Q: What does r²SCAN give for intermetallic Sc4PtAg3 (P4/mmm)?
A: The plasma frequency ωp is 5.14 eV, the √⟨v_F²⟩ is 5.45 ×10⁵ m/s, the ρ0 × λ is 10.6 ×10⁻¹⁶ Ω m², the ħω_p,min is 4.98 eV, the maximum plasma frequency is 5.22 eV and the ρ0λ along the best axis is 10.0 ×10⁻¹⁶ Ω m².

Q: What does r²SCAN give for intermetallic La4Pd12Al (Im-3m)?
A: The plasma frequency ωp is 3.15 eV, the √⟨v_F²⟩ is 5.65 ×10⁵ m/s and the ρ0 × λ is 33.8 ×10⁻¹⁶ Ω m².

Q: What does r²SCAN give for SrCaMgZn (P4mm)?
A: The plasma frequency ωp is 4.43 eV, the √⟨v_F²⟩ is 5.41 ×10⁵ m/s, the ρ0 × λ is 15.2 ×10⁻¹⁶ Ω m², the ħω_p,min is 4.04 eV, the maximum plasma frequency is 4.61 eV and the ρ0λ along the best axis is 14.9 ×10⁻¹⁶ Ω m².

Q: What does r²SCAN give for CS3V3 (P21/m)?
A: The plasma frequency ωp is 1.56 eV, the √⟨v_F²⟩ is 2.41 ×10⁵ m/s, the ρ0 × λ is 50.2 ×10⁻¹⁶ Ω m², the ħω_p,min is 0.49 eV, the maximum plasma frequency is 2.31 eV and the ρ0λ along the best axis is 21.5 ×10⁻¹⁶ Ω m².

Q: What does r²SCAN give for intermetallic La2RhSn6 (Amm2)?
A: The plasma frequency ωp is 3.59 eV, the √⟨v_F²⟩ is 5.60 ×10⁵ m/s, the ρ0 × λ is 23.5 ×10⁻¹⁶ Ω m², the ħω_p,min is 1.50 eV, the maximum plasma frequency is 4.39 eV and the ρ0λ along the best axis is 15.4 ×10⁻¹⁶ Ω m².

Q: What does r²SCAN give for CaLaSi4 (I-4m2)?
A: The plasma frequency ωp is 4.13 eV, the √⟨v_F²⟩ is 6.75 ×10⁵ m/s, the ρ0 × λ is 21.6 ×10⁻¹⁶ Ω m², the ħω_p,min is 2.50 eV, the maximum plasma frequency is 4.74 eV and the ρ0λ along the best axis is 17.9 ×10⁻¹⁶ Ω m².

Task: estimate the r²SCAN result for ordered YGa0.5Al0.5 (P21/m).
Answer: plasma frequency ωp 2.96 eV, √⟨v_F²⟩ 3.75 ×10⁵ m/s, ρ0 × λ 22.3 ×10⁻¹⁶ Ω m², ħω_p,min 2.37 eV, maximum plasma frequency 3.46 eV and ρ0λ along the best axis 16.5 ×10⁻¹⁶ Ω m²

Task: estimate the r²SCAN result for Fe5RhPt4 (Pmmm).
Answer: plasma frequency ωp 3.17 eV, √⟨v_F²⟩ 3.54 ×10⁵ m/s, ρ0 × λ 18.6 ×10⁻¹⁶ Ω m², ħω_p,min 2.23 eV, maximum plasma frequency 4.30 eV and ρ0λ along the best axis 10.3 ×10⁻¹⁶ Ω m²